Calculated properties

## Al4 Co1 Ni1 Pt2 (Cmmm)
PET-OMat-S (machine-learned potential) results
arithmetic mean of the Voigt and Reuss shear moduli: 45.61 GPa
E_VRH: 125.8 GPa
Hill-averaged Poisson ratio: 0.379
longitudinal wave velocity of the polycrystalline aggregate: 4.926 km s⁻¹
transverse acoustic velocity vT in polycrystalline form: 2.178 km s⁻¹
Debye characteristic temperature from elastic data: 309.0 K